Computed values

PBEsol on r²SCAN geometries predicts that vacancy-mediated Rh diffusion in Nb1 Si2 (space group P6_222, #180) (on the Nb sublattice, in a pair with one Nb vacancy) (remark: the same calculation in r2SCAN missed its lab check; an upper bound) has an extrinsic diffusion activation energy (fixed vacancy concentration) of 4.65 eV.
optB86b-vdW on r²SCAN geometries predicts that vacancy-mediated W diffusion in C1 Mo1 (space group P-6m2, #187) (on the Mo sublattice, in a pair with one Mo vacancy) (remark: the same calculation in r2SCAN missed its lab check) has an extrinsic diffusion activation energy (fixed vacancy concentration) of 3.42 eV.